Computed values

cubic Y2O3 (Ia-3), Ti on Y's site, charge 0, spin 1/2, on the Y site with 6 O at a mean 2.28 Å, about S6 symmetry, nucleus: Ti with 6 O at 2.14 to 2.16 Å, part of the defect and with the most spin by r2SCAN on HSE06 geometries (remark: transition-metal guests' couplings missed their lab check; much of the isotropic part may be the PAW potential's error; the orbital term is left out, and may be large; in a test radical the isotropic part was over 25% off the all-electron value) => ⁴⁷Ti Fermi contact term a_iso 7.45 MHz
cubic In2O3, Mg atom occupying an In lattice site complexed with a Ti atom occupying an In lattice site, charge +1, spin 1/2, on the In site with 6 O at a mean 2.18 Å and the In site with 6 O at a mean 2.19 Å, about C1 symmetry, nucleus: Ti with 6 O at 1.93 to 2.06 Å, part of the defect, 1.93 Å from the atom with the most spin by hybrid DFT (HSE06) (remark: transition-metal guests' couplings missed their lab check; a lower, rearranged state exists; much of the isotropic part may be the PAW potential's error; the orbital term is left out, and may be large) => ⁴⁷Ti Fermi contact term a_iso 5.93 MHz